1. [Co(O₂)(H₂O)₅]⁺ cation in water, octahedral, quintet, ligand bound by 1 O; ligand, in any protonation state: peroxide: B3LYP-D4/C-PCM with no outer waters (remark: a ligand is largely a radical, so the oxidation state is only formal) Co–O(ligand) bond length 2.087 angstrom, r_min(Co–O_water) 2.114 angstrom, length of the longest cobalt–water bond 2.140 angstrom